Computed values

PBEsol predicts that BaLa3As3S in P-6m2 has a formation enthalpy of -1.4 eV/atom. PBE+U gives VCr2O3F3 in Pmn21 a total magnetic moment per atom of 0.9 μB per atom. PW91 predicts that a 2D sheet of platinum diselenide (PtSe₂) has a minimum optical phonon frequency ω_min at the Γ point (imaginary modes negative) of 171.2 cm-1. PBE gives SnSi₃C₂Ge₂ in Cm, No. 8 an electronic DOS in a window of about ±0.2 eV centered on the Fermi energy of 0.257 states/eV per atom. PBEsol gives calcite-type scandium borate (+1.2% shear strain between [0001] and [1-100]) (remark: doubtful) a me* of 1.39 m0. PET-OMAD-S (machine-learned potential) predicts that Pb₂SnTiO₆ in P2₁/c, No. 14 (+3% biaxial strain in the (001) plane) has a strain energy per atom of 19.22 meV/atom and an avg. in-plane stress (+ = tension) of 7.703 GPa. LDA predicts that Hf₃Si₃As₈ in Imm2, No. 44 has an electronic DOS in a window of about ±0.4 eV centered on the Fermi energy of 0.406 states/eV per atom. PBEsol predicts that Ba2AlTaO6 in P4/mmm has a theoretical smallest direct gap of 1.276 eV.